tetragonal intermetallic MgCdPt₂In₂ (#115) ((001) biaxial strain, ε_∥ = +2%, ε_⊥ = 0) was studied in r2SCAN+SOC, where its calculated band gap equals 0.00 eV.
Within HSE06+D3, yellow HgI₂ (#36) (2 GPa) is found to have a calculated band gap of 2.37 eV. In the lab, HgI2 (β, Cmc21) at ambient pressure shows a band gap of 2.39 eV.
Within TASK, Ba2Rh2Zn (R-3m) (-2.4% biaxial strain in the (0001) plane, other dimensions held) is found to have a calculated band gap of 0.00 eV.
CdHgZn2Se4 (P-42m) was studied in DFT (LDA) (remark: doubtful: the gap is so narrow that the bands may be crossed or inverted), where its calculated band gap equals 0.09 eV.
Within ωB97X, CuAlCOCl4 (P-1) (remark: doubtful: the cell may not be fully relaxed) is found to have a calculated band gap of 10.81 eV.
rhombohedral Li₂ReBr₆ (lithium rhenium bromide) (#148) was studied in BEEF-vdW (remark: not the ground state), where its calculated band gap equals 1.15 eV.
Within SCAN+rVV10, tetragonal Sr₂As (strontium arsenide) (#139) is found to have a calculated band gap of 0.00 eV.
ZrTiVS6 (Cm) was studied in HSE06+D3(BJ) (remark: doubtful), where its calculated band gap equals 0.29 eV.
Within DD-RSH-CAM, cubic RbNa₂P (rubidium sodium phosphide) (#225) is found to have a calculated band gap of 1.65 eV.
Within DFT-PBEsol, CsKAu2Se2 (Amm2) is found to have a calculated band gap of 1.57 eV.
Within hybrid DFT (HSE06), hexagonal LiIBr₂ (#194) (uniaxial [11̄00] strain of -1%) is found to have a calculated band gap of 1.72 eV.
monoclinic AgGaP₂S₆ (#5) was studied in DFT (LDA), where its calculated band gap equals 0.82 eV.
L12 FePd3 (Pm-3m) (+4.5% biaxial strain in the (110) plane) was studied in r2SCAN+SOC, where its calculated band gap equals 0.00 eV. Measurements on unstrained FePd3 (Pm-3m) find a band gap of 0 eV (a metal, no gap).
Cs2KRbPt2C4 (Cm) was studied in GLLB-SC, where its calculated band gap equals 2.83 eV.
Within HISS, monoclinic YClIBr (#5) is found to have a calculated band gap of 4.81 eV.
TaCo2Ru (P4/mmm) was studied in hybrid DFT (HSE06), where its calculated band gap equals 0.00 eV.
Within hybrid DFT (HSE06), monoclinic SrCaY₂Au₄Zn₄ (#12) ((001) biaxial strain, ε = +2.4%) is found to have a calculated band gap of 0.00 eV.
Within DFT (r2SCAN), Ag2ZnIn (Fmmm) is found to have a calculated band gap of 0.00 eV.
Within optB88-vdW, monoclinic V₃GaO₈ (vanadium gallium oxide) (#8) is found to have a calculated band gap of 0.00 eV.
monoclinic SrTe₂ (strontium telluride) (#15) was studied in HSE12, where its calculated band gap equals 0.97 eV.
Within HISS+SOC, tetragonal intermetallic WPtCu (#129) ((110) biaxial strain, ε = +2%) is found to have a calculated band gap of 0.00 eV.
Within LAK, tetragonal Ba₂CdTe₂F₂ (#115) (with the lattice vectors of Ba₂ZnTe₂F₂) is found to have a calculated band gap of 2.51 eV.
BaAg2TiF8 (P2/m) (at 4 GPa) was studied in HISS, where its calculated band gap equals 4.19 eV.
monoclinic VAsP (#12) was studied in hybrid DFT (HSE06), where its calculated band gap equals 0.00 eV.
Within DFT (r2SCAN), rhombohedral Pb₃SnS₄ (lead tin sulfide) (#166) (with the lattice vectors of Pb₃SnSe₄) is found to have a calculated band gap of 0.72 eV.
Within vdW-DF-cx, BaCaN12 (Pm) is found to have a calculated band gap of 3.71 eV.
tetragonal Hf₃ZrCN₂ (#107) was studied in HSEsol, where its calculated band gap equals 0.00 eV.
Within hybrid DFT (HSE06), AgCuGa2O4 (P-6m2) is found to have a calculated band gap of 1.69 eV.
tetragonal CsBe₄P₃ (cesium beryllium phosphide) (#123) (16 GPa) was studied in GLLB-SC, where its calculated band gap equals 0.95 eV.
cubic intermetallic ScIrAg₆ (#225) (with the lattice vectors of ScIrRh₆) was studied in hybrid DFT (HSE06), where its calculated band gap equals 0.00 eV.
tetragonal BeZn₂CdS₄ (beryllium zinc cadmium sulfide) (#111) was studied in evGW0@r2SCAN, where its calculated band gap equals 3.65 eV.
Within GFN1-xTB (tight binding), SiGe (P-6m2) is found to have a calculated band gap of 0.26 eV. Measurements on Si0.5Ge0.5 (alloy, amorphous) find an optical gap of 1.43 eV (film, hydrogenated a-Si,Ge:H, about 50 at.% Ge, magnetron sputtered, Tauc plot).